- monoclinic ZrO2 (P21/c), Ag on Zr's site, charge +2, spin 1/2, about C1 symmetry, nucleus: O with 4 Zr at 2.16 to 2.28 Å, 2.54 Å from the atom with the most spin: r²SCAN on HSE06 geometries (remark: a lower, rearranged state exists) quadrupole coupling eQVzz/h of ¹⁷O -0.60 MHz, net spin on the atom (in its Voronoi cell) 0.033 electrons
- inward diffusion of B at the Si/Ti-terminated Ti5Si3(0001) surface, 2.1 B atoms/nm², from its most stable site up to 2.15 Å deep to that 2.15 to 4.3 Å deep: rev-vdW-DF2 + harmonic transition-state theory (remark: not checked against measurements) log10 of the rate constant in s⁻¹ (200 °C) -23.1, log10 of the rate constant in s⁻¹ (300 °C) -16.8, log10 of the rate constant in s⁻¹ (400 °C) -12.3